Within r²SCAN, InNNi3 in P6_3/mmc, no. 194 is found to have a ΔE_f of 0.11 eV per atom.